DFT results

| Crystal | System | Theory | Distortion energy of the surface on adsorption [eV] | Adsorbate contribution to the deformation energy [eV] | Interaction energy between the deformed adsorbate and the deformed surface [eV] | non-local dispersion part of the adsorption energy [eV] | ΔZPVE upon adsorption [eV] | top harmonic vibrational wavenumber of the adsorbate [1/cm] |
|---|---|---|---|---|---|---|---|---|
| H2O adsorbed on α-quartz SiO2(0001) with 9.7 geminal silanols per nm² | coverage 0.70 per nm², intact | r2SCAN+rVV10 | 0.27 | 0.01 | -0.81 | -0.07 | 0.10 | 3864 |